Within one-shot HSE06 on r²SCAN+rVV10 orbitals and geometries, a free-standing (-111) film of 6 cation layers cut from monoclinic (P21/c) ZrO2 (bare, doped with 2 Al for Zr and 1 O vacancy per 44 Å² cell, dopants in the second cation layer) (remark: the same calculation in r2SCAN+rVV10 missed its lab check; the doped film is only metastable with the dopants in the middle) is found to have an E_seg (referenced to the film center, negative if favorable) of -0.357 eV per Al.
Within LDA on r²SCAN+rVV10 geometries, a freestanding HfO2 membrane with (100) faces and 6 cation layers, derived from the polar oIII polymorph (Pca2_1) (Al-doped in the outermost cation plane, 2 Hf replaced and 1 O removed per 1×2 cell of 51 Å², no adsorbates, polar axis c) (remark: the same calculation in r2SCAN+rVV10 missed its lab check; the doped film is only metastable; the doped film is only metastable with the dopants in the middle) is found to have an E_seg (referenced to the film center, negative if favorable) of -1.337 eV per Al.